formula, symmetry, case, functional, remark, result
HfFeIrIn, F-43m, -2.4% biaxial strain in the (110) plane, HSE06 hybrid DFT, -, ΔE vs. the undeformed cell 26.16 meV atom⁻¹; direction-averaged in-plane stress σ_ip (positive for tension) -11.49 GPa
Sn₂PbSi, "I-42d, tetragonal", uniaxially strained by +2% along [110], MACE-MPA-0 (machine-learned potential), -, ΔE vs. the undeformed cell 0.862 meV atom⁻¹; σ_uniaxial (tensile > 0) 0.420 GPa
Li₂TlAsI₆, "R-3, rhombohedral", uniaxially strained by +1% along [0001], r2SCAN meta-GGA, -, ΔE vs. the undeformed cell 0.143 meV atom⁻¹; σ_uniaxial (tensile > 0) 0.120 GPa
cobalt monoboride, "Cmcm, orthorhombic", strained +1.12% in shear between [010] and [100], MACE-MPA-0 (machine-learned potential), -, ΔE vs. the undeformed cell 0.488 meV atom⁻¹; σ_shear 1.784 GPa
TiGeO4, I-4m2, +2% biaxial strain in the (001) plane, DFT (PBEsol), -, ΔE vs. the undeformed cell 7.349 meV atom⁻¹; direction-averaged in-plane stress σ_ip (positive for tension) 5.455 GPa
CsCl-type ruthenium monosilicide, -, strained +3.38% in shear between [110] and [001], PET-OMAD-S (machine-learned potential), -, ΔE vs. the undeformed cell 4.072 meV atom⁻¹; σ_shear 3.163 GPa
gallium monosulfide, "R-3m, rhombohedral", strained +1.5% in shear between [11-20] and [0001], rVV10, -, ΔE vs. the undeformed cell 0.152 meV atom⁻¹; σ_shear 0.144 GPa
dimagnesium silicide, "Fm-3m, cubic", biaxially strained by +3% in the (110) plane, r2SCAN meta-GGA, -, ΔE vs. the undeformed cell 15.60 meV atom⁻¹; direction-averaged in-plane stress σ_ip (positive for tension) 3.712 GPa
ordered In₀.₆Al₀.₄P₀.₆As₀.₄, "Imm2, orthorhombic", biaxially strained by -2% in the (001) plane, WC, -, ΔE vs. the undeformed cell 6.043 meV atom⁻¹; direction-averaged in-plane stress σ_ip (positive for tension) -1.998 GPa
ordered Sc₀.₂₅Ga₀.₅Al₀.₂₅N, "P3m1, trigonal", biaxially strained by -4.5% in the (0001) plane, DFT-LDA, -, ΔE vs. the undeformed cell 59.88 meV atom⁻¹; direction-averaged in-plane stress σ_ip (positive for tension) -19.55 GPa
Al₇P₂As₃Sb₂, "R3m, rhombohedral", biaxially strained by +1.5% in the (10-10) plane, r2SCAN meta-GGA, -, ΔE vs. the undeformed cell 4.916 meV atom⁻¹; direction-averaged in-plane stress σ_ip (positive for tension) 2.156 GPa
ordered AlAs₀.₅Sb₀.₅, "P-4m2, tetragonal", "-1.5% [110] uniaxial strain, lateral dimensions fixed", DFT (PBEsol), -, ΔE vs. the undeformed cell 1.715 meV atom⁻¹; σ_uniaxial (tensile > 0) -1.408 GPa
Ge2Sn4Se5Te, P3m1, "-1.5% biaxial strain in the (11-20) plane, other dimensions held", DFT (PBEsol), -, ΔE vs. the undeformed cell 4.157 meV atom⁻¹; direction-averaged in-plane stress σ_ip (positive for tension) -1.854 GPa
MoNi₄, "I4/m, tetragonal", "+3% (001) biaxial strain, out-of-plane dimension fixed", SevenNet-0 (machine-learned potential), -, ΔE vs. the undeformed cell 28.72 meV atom⁻¹; direction-averaged in-plane stress σ_ip (positive for tension) 12.35 GPa
Cu3N, Pm-3m, +0.75% biaxial strain in the (001) plane, r2SCAN meta-GGA, -, ΔE vs. the undeformed cell 1.393 meV atom⁻¹; direction-averaged in-plane stress σ_ip (positive for tension) 2.153 GPa
Ir₅Al₄Ge, "P4/mmm, tetragonal", uniaxially strained by -2% along [110], DFT (PBEsol), "doubtful: the k-mesh, or the interpolation on it, may be too coarse", ΔE vs. the undeformed cell 2.384 meV atom⁻¹